Computed values

According to r2SCAN+rVV10, sphalerite-type GaN with Dy occupying 16.7% of the cation sublattice (fully relaxed, single Ga40Dy8N48 SQS) has a V/N_cation of 24.55 Å³.

According to r2SCAN+rVV10, polar orthorhombic (Pca21) Hf0.5Zr0.5O2 with Ti on 6.25% of the cation sites (clamped to the polar phase's (001) plane at 0% biaxial strain, in its own lowest orientation, one quasi-random Hf15Zr15Ti2O64 cell) has a V/N_cation of 33.21 Å³ and a mean in-plane stress (tensile positive) of 0.0 GPa.

At the r2SCAN+rVV10 level, Zn:HfO2 in the antipolar Pbca phase, 9.38 cation% Zn, with compensating V_O on 4.69% of O sites (fully relaxed, single Hf29Zn3O61 SQS) shows a V/N_cation of 32.78 Å³.

According to r2SCAN+rVV10, polar o-phase HfO2 with Si replacing 12.5% of the cations plane by plane, in adjacent cation planes normal to its a axis (uniform P → −P switching, polar ↔ spacer layer conversion, unstressed Hf28Si4O64 cell) has a V/N_cation at the transition state of 33.93 Å³ and a calculated VBM–CBM gap (at the transition state) of 4.72 eV.

At the r2SCAN+rVV10 level, wurtzite-type AlN with indium on 8.33% of the cation sites, filling adjoining basal planes sequentially (Al44In4N48 supercell, zero stress) shows a V/N_cation of 21.50 Å³, a c/a ratio of 1.608 and a mean u parameter of 0.3803.

According to r2SCAN+rVV10, polar Pca2₁ Hf0.5Zr0.5O2 containing Al on 6.25% of cation sites together with compensating O-site vacancies on 1.56% of O sites ((001) film with εxx = εyy = -1% in the film plane, one Hf15Zr15Al2O63 SQS supercell, homogeneous reversal via space group Pbcm, O atoms traversing the cation planes) has a V/N_cation at the transition state of 32.25 Å³ and a calculated VBM–CBM gap (at the transition state) of 3.75 eV.

At the r2SCAN+rVV10 level, polar orthorhombic (Pca21) HfO2 with In on 3.12% of the cation sites and Nb on 3.12% of the cation sites (stress-free, one quasi-random Hf30InNbO64 cell, uniform polarization reversal with the polar and spacer layers swapping roles) shows a V/N_cation at the transition state of 35.17 Å³ and a calculated VBM–CBM gap (at the transition state) of 3.99 eV.

According to r2SCAN+rVV10, HfO2:Ti (Pca2₁, Ti on 6.25% of cation sites) ((111) epitaxial film, +2% biaxial strain, alloy modeled by one Hf30Ti2O64 SQS, polarization reversal of 32 formula units along the lowest path found without constraints) has a V/N_cation at the transition state of 33.29 Å³ and a calculated VBM–CBM gap (at the transition state) of 3.31 eV.

According to r2SCAN+rVV10, wurtzite Zn0.67Mg0.33O with uncompensated vacancies on 4.17% of the O sites (stress-free, one quasi-random Zn32Mg16O46 cell) has a V/N_cation of 22.94 Å³, a c/a ratio of 1.586 and a mean u parameter of 0.3868.

According to r2SCAN+rVV10, calcium and titanium co-doped zinc blende AlN, 25 at.% Ca and 25 at.% Ti on the cation sublattice (fully relaxed, single Al24Ca12Ti12N48 SQS) has a V/N_cation of 24.83 Å³.

At the r2SCAN+rVV10 level, wurtzite ZnO with 33.3% Mg on the cation sublattice ((0001) epitaxial film, +2% biaxial strain, alloy modeled by one Zn32Mg16O48 SQS, polarization reversal of 48 formula units along the lowest path found without constraints) shows a V/N_cation at the transition state of 23.89 Å³, a (c/a)_TS of 1.530 and a calculated VBM–CBM gap (at the transition state) of 2.05 eV.

At the r2SCAN+rVV10 level, Y,Ta-codoped polar orthorhombic HfO2 (Pca2₁) with 6.25% Y and 6.25% Ta on the cation sites (σ = 0, one Hf28Y2Ta2O64 SQS supercell, coherent polarization reversal with polar/spacer layer exchange) (remark: another path to the same state is lower) shows a V/N_cation at the transition state of 35.46 Å³ and a calculated VBM–CBM gap (at the transition state) of 4.67 eV.